Computed values

NiSnBi$_{2}$ (P3m1, no. 156)
functional: MACE-MPA-0 (machine-learned potential)
formation energy: 0.21 eV per atom

Ta$_{3}$Te (Pm-3n, no. 223)
functional: r2SCAN meta-GGA
formation energy: 0.04 eV per atom

ZrTiAl6 (P4/nmm), 2 + 2 superlattice
functional: DFT (PBEsol)
formation energy: -0.46 eV per atom

Sc$_{2}$AsBi (R-3m, no. 166)
functional: PET-OMat-S (machine-learned potential)
formation energy: -0.99 eV per atom

BaSrHgSn (P4/mmm, no. 123), SL with (m, n) = (1, 1)
functional: AM05
remark: doubtful: it includes the strain energy of another functional's geometry
formation energy: -0.60 eV per atom

NiPdSi (P4/nmm, no. 129)
functional: RPA@r2SCAN
formation energy: -0.59 eV per atom

BaSrNi6 (R-3m), 1 + 1 superlattice
functional: r2SCAN meta-GGA
remark: doubtful: it includes the strain energy of another functional's geometry
formation energy: 0.00 eV per atom

3R-niobium(IV) sulfide
functional: BEEF-vdW
formation energy: -1.09 eV per atom
expt.: NbS2 (phase not stated): formation enthalpy = -356 kJ/mol (298.15 K)